Computed values

CaRuO3 in Imma by DFT-PBEsol => mean density of states in a window of roughly ±0.4 eV centred on EF 0.631 states/eV per atom, spin polarisation in the vicinity of the Fermi level -17.44 %, highest spin moment of any atom 0.745 Bohr magnetons
orthorhombic LaSr in #65 by DFT-PBEsol (remark: doubtful) => mean density of states in a window of roughly ±0.4 eV centred on EF 1.655 states/eV per atom
tetragonal NaSi5 in #113 by WC (remark: doubtful: the k-mesh, or the interpolation on it, may be too coarse) => mean density of states in a window of roughly ±0.4 eV centred on EF 0.229 states/eV per atom
tetragonal Sn3Gd in #123 by DFT-PBE => mean density of states in a window of roughly ±0.4 eV centred on EF 0.461 states/eV per atom, highest spin moment of any atom 7.302 Bohr magnetons
orthorhombic CoVSi in #62 by DFT (r2SCAN) (remark: doubtful: the average over energy may be far from the value at the Fermi level itself, and can even change the other way) => mean density of states in a window of roughly ±0.4 eV centred on EF 0.619 states/eV per atom
monoclinic NiPtCoFe in #6, under uniaxial strain of -2.25% in the [100] direction by DFT (r2SCAN) => mean density of states in a window of roughly ±0.4 eV centred on EF 0.768 states/eV per atom, spin polarisation in the vicinity of the Fermi level -60.03 %, highest spin moment of any atom 3.055 Bohr magnetons
trigonal FeCu5Se6 in #156, -3% equibiaxial strain in (0001) by DFT-PBEsol => mean density of states in a window of roughly ±0.4 eV centred on EF 0.561 states/eV per atom, highest spin moment of any atom 0.000 Bohr magnetons, mean in-plane stress σ∥ (positive = tensile) -3.629 GPa
orthorhombic Ir3TiO8 in #65, under uniaxial strain of +2% in the [001] direction by DFT-PBE => mean density of states in a window of roughly ±0.4 eV centred on EF 0.417 states/eV per atom, strain energy per atom 4.826 meV per atom, axial stress under uniaxial loading (tensile positive) 7.318 GPa
TaSi7C8 in P3m1 by DFT (r2SCAN) => mean density of states in a window of roughly ±0.4 eV centred on EF 0.141 states/eV per atom
TaMo2Cu2Al6 in Cm, +1.6% biaxial strain in the (001) plane by DFT-PBE => mean density of states in a window of roughly ±0.4 eV centred on EF 0.459 states/eV per atom, strain energy per atom 4.409 meV per atom, mean in-plane stress σ∥ (positive = tensile) 2.860 GPa
tetragonal ZnSn2CuO4 in #129 by DFT (LDA) (remark: doubtful) => mean density of states in a window of roughly ±0.4 eV centred on EF 0.210 states/eV per atom
rhombohedral MnHgSSe in #160, same cell size and shape as CdMnSSe by DFT (r2SCAN) => mean density of states in a window of roughly ±0.4 eV centred on EF 0.370 states/eV per atom, highest spin moment of any atom 3.960 Bohr magnetons
trigonal Ti4HfS3Se7 in #156, +2.4% equibiaxial strain in (0001) by DFT (LDA) => mean density of states in a window of roughly ±0.4 eV centred on EF 0.286 states/eV per atom, strain energy per atom 9.993 meV per atom, mean in-plane stress σ∥ (positive = tensile) 3.333 GPa
monoclinic V3Nb3S8 in #6, -1.2% equibiaxial strain in (100) by WC => mean density of states in a window of roughly ±0.4 eV centred on EF 0.467 states/eV per atom
monoclinic Ni5CoIr2Si8 in #6, +1.5% equibiaxial strain in (001) by DFT-PBE => mean density of states in a window of roughly ±0.4 eV centred on EF 0.330 states/eV per atom, strain energy per atom 4.975 meV per atom, mean in-plane stress σ∥ (positive = tensile) 4.211 GPa
hexagonal NbTaN2 in #174 by DFT-PBE (remark: doubtful) => mean density of states in a window of roughly ±0.4 eV centred on EF 0.134 states/eV per atom